Calculated properties

We ran r²SCAN+rVV10 on Al₀.₆₃P₀.₃Si₀.₀₇O₁.₈₃₅ glass (remark: a learned potential made the glass; this method failed its lab check; its conductivities tend to be low) and found that its Allen-Feldman thermal conductivity (600 K) is 1.25 W/(m K).
We ran r²SCAN+rVV10 on amorphous Ge49Sb15S36 (remark: a learned potential made the glass; this method failed its lab check; its conductivities tend to be low) and found that its Allen-Feldman thermal conductivity (100 K) is 0.191 W/(m K), its Allen-Feldman thermal conductivity (150 K) is 0.209 W/(m K), its Allen-Feldman thermal conductivity (200 K) is 0.217 W/(m K), its Allen-Feldman thermal conductivity (250 K) is 0.221 W/(m K), its Allen-Feldman thermal conductivity (400 K) is 0.226 W/(m K) and its Allen-Feldman thermal conductivity (500 K) is 0.227 W/(m K).
When Ga₀.₅₁Si₀.₃W₀.₁₉O₁.₉₃₅ glass is calculated with r²SCAN+rVV10 (remark: a learned potential made the glass; this method failed its lab check; its conductivities tend to be low), the Allen-Feldman thermal conductivity (100 K) is 0.325 W/(m K), the Allen-Feldman thermal conductivity (150 K) is 0.417 W/(m K), the Allen-Feldman thermal conductivity (200 K) is 0.475 W/(m K), the Allen-Feldman thermal conductivity (250 K) is 0.516 W/(m K), the Allen-Feldman thermal conductivity (400 K) is 0.587 W/(m K) and the Allen-Feldman thermal conductivity (500 K) is 0.612 W/(m K).
We ran r²SCAN+rVV10 on Si–C–H glass (20 at.% Si, 54 at.% C and 26 at.% H, 1.998 g/cm3) (remark: a learned potential made the glass; this method failed its lab check; its conductivities tend to be low) and found that its Allen-Feldman thermal conductivity (100 K) is 0.330 W/(m K), its Allen-Feldman thermal conductivity (150 K) is 0.493 W/(m K), its Allen-Feldman thermal conductivity (200 K) is 0.613 W/(m K), its Allen-Feldman thermal conductivity (250 K) is 0.699 W/(m K), its Allen-Feldman thermal conductivity (400 K) is 0.844 W/(m K) and its Allen-Feldman thermal conductivity (500 K) is 0.892 W/(m K).